With DFT (r2SCAN), we obtain for HfAu6Zn (C2/m, no. 12) a Hf 5d PDOS per atom integrated over occupied states of 3.2, a normalized first moment of the occupied Hf 5d projected density of states about E_F of -3.44 eV, an Au 5d PDOS per atom integrated over occupied states of 9.7, a normalized first moment of the occupied Au 5d projected density of states about E_F of -4.94 eV, a Zn 3d PDOS per atom integrated over occupied states of 10 and a normalized first moment of the occupied Zn 3d projected density of states about E_F of -7.67 eV.
With r2SCAN+rVV10 shifted to the HSE06 gap, we obtain for Sr3P2F (C2/c, no. 15) a static refractive index n(0) of 2.42, a high-frequency dielectric constant of 5.88, an index of refraction n for 589 nm light of 2.75, a static electronic birefringence of 0.179, a Δn(589 nm) of 0.286 and a photon energy at which the direct absorption coefficient reaches 1 μm⁻¹ of 2.23 eV.
With r2SCAN+rVV10, we obtain for C8H12CuN6O6 (P-1, no. 2) a magnetic moment at the Cu site of 0.62 μ_B.
With r2SCAN+rVV10, we obtain for HfSbSe4 (C2/m, no. 12) a zz component of the Hf electric-field-gradient tensor in its principal axis system of -2.47 ×10²¹ V/m², an EFG asymmetry parameter η at the Hf site of 0.59, a magnitude of e²qQ/h at the Hf site of 201 MHz, a highest pure quadrupole resonance frequency of hafnium of 41.5 MHz, a zz component of the Sb electric-field-gradient tensor in its principal axis system of 4.46 ×10²¹ V/m² and an EFG asymmetry parameter η at the Sb site of 0.20.
With DFT (r2SCAN), we obtain for SmPdSb (P63/mmc) an average Bader charge of Sm of 1.65 e, an average Bader charge of Pd of -0.88 e and an average Bader charge of Sb of -0.77 e.
With r2SCAN+rVV10, we obtain for CdTlSb (Pnma, no. 62) a spectral reflectance R(λ) at 450 nm of 62 %, a spectral reflectance R(λ) at 550 nm of 61 %, a spectral reflectance R(λ) at 633 nm of 55 % and a spectral reflectance R(λ) at 650 nm of 54 %.
Calculations on Y2RhGe2 (C2/m, no. 12) with DFT (r2SCAN) yield a minimum Rh–Ge interatomic distance of 2.48 angstrom and a minimum Y–Ge interatomic distance of 2.99 angstrom.
With hybrid DFT (HSE06), we obtain for Cs2TaI6 (Fm-3m, no. 225) a calculated direct band gap of 1.25 eV.